Calculated properties

Ba₂Sb₂Te₅ [P2₁/c], (111)-oriented surface; r²SCAN; surface energy: 0.23 J/m²
MnAl₂VSe₅ [Cm]; r²SCAN; shear modulus: 16 GPa; Young's modulus: 41 GPa
LuYMgSnO₆ [R3]; r²SCAN; shear modulus: 71 GPa; Young's modulus: 183 GPa
BeCr₂O₄ [Fd3̄m]; r²SCAN; formation energy: -2.54 eV per atom
Sc3Co3Ge2As [P-62m]; r²SCAN (remark: the magnetic order is undecided); largest atomic moment: 1.55 μB; magnetisation: 0.00 T; size of the spin polarisation at Fermi level: 0.00 %; lead of parallel spins over the best other order: -3.5 meV per magnetic atom
Mg₃V₂O₅ [Immm]; r2SCAN+U; bulk modulus: 174 GPa
TiNb3Te6 [P6322], (11-22) surface; r2SCAN+rVV10; surface energy: 0.85 J/m²
Pr2PtGeRu2O12 [P312]; r2SCAN+rVV10 (remark: with a gain too small to trust); twist of the spin spiral: 492 ° per nm; period of the spin spiral: 7 Å; angle from collinear of the spiral's nearest spins that turn: 78 °
ScSiBi₄ [P1̄]; r2SCAN+rVV10; volume: 29.7 Å³ per atom
ErRu₃O₉ [P3̄m1]; r²SCAN (remark: 4f moments left out); largest atomic moment: 1.33 μB; magnetisation: 0.00 T; lead of parallel spins over the best other order: -164 meV per magnetic atom
InVO3 [C2]; r2SCAN+U; density: 6.05 g/cm³; energy above competing phases: 30 meV/atom
SrZnS₂ [Pca2₁]; r²SCAN; calculated least direct gap: 1.72 eV
CsFeSe₂ [C2/c], (130)-oriented surface; r2SCAN+rVV10; surface energy: 0.29 J/m²
BaIn₂O₄ [P6₃/mmc]; r2SCANh; formation energy: -2.00 eV per atom
Ba₃SrO₃ [P1̄]; r²SCAN; formation energy: -2.38 eV per atom
cubic Li₂S; r²SCAN; bulk modulus: 42 GPa; vs measured: bulk modulus 52 GPa